Computed values

Task: estimate the r²SCAN result for NbMn4Pb (F-43m).
Answer: average DOS within approximately ±0.2 eV of the Fermi level 0.470 states/eV per atom, spin polarization ratio near the Fermi energy -82.33 % and maximum site-projected spin moment 3.805 μ_B

Q: What does rigid-ion Morse (force field) give for Mg$_{6}$GeO$_{8}$ (Fm$\bar{3}$m, #225)?
A: The K$_{0}$ is 147 GPa.

Task: estimate the LDA result for Hg$_{4}$SnSe$_{5}$ (I4/mmm, #139).
Answer: volume 23 Å^3/atom

Task: estimate the HSE06 result for Pb$_{2}$AlTaO$_{6}$ (Fm$\bar{3}$m, #225) (-1% biaxial strain in the (001) plane).
Answer: volume 12 Å^3/atom

Task: estimate the PBEsol result for SbRh3 (Pm-3m) (+1.2% biaxial strain in the (001) plane).
Answer: lowest ω$_{opt}$(Γ) (< 0 if imaginary) 113.2 cm-1

Q: What does r²SCAN give for hexagonal diamond Si (P6$_{3}$/mmc, #194)?
A: The lowest ω$_{opt}$(Γ) (< 0 if imaginary) is 109.7 cm-1, the average κ$_{L}$ at 300 K is 128.2 W/mK, the κ$_{L}$ perpendicular to c at 300 K is 132.8 W/mK, the κ$_{L}$ along the c axis at 300 K is 118.8 W/mK and the Tr(κ$_{L}$)/3 at 300 K with zero isotopic mass variance is 136.2 W/mK.
Measurements on Si (Fd-3m) find a thermal conductivity of 150 W/(m K) (bulk). Measurements on Si (cubic, Fd-3m) find a thermal conductivity of 149 W/(m K) (single crystal). Measurements on Si (diamond cubic, Fd-3m) find a thermal conductivity of 150 W/(m K) (300 K).

Q: What does PBEsol give for Cu$_{4}$TiTe$_{4}$ (I$\bar{4}$2m, #121) (at 2 GPa)?
A: The lowest ω$_{opt}$(Γ) (< 0 if imaginary) is 59.90 cm-1.

Q: What does r²SCAN0 give for MgCu2SiS4 (Pmn21) (+1.5% biaxial strain in the (001) plane)?
A: The calculated E$_{g}$ (direct) is 3.986 eV.
Measurements on unstrained MgCu2SiS4 (orthorhombic, Pmn21) find a band gap of 3.2 eV.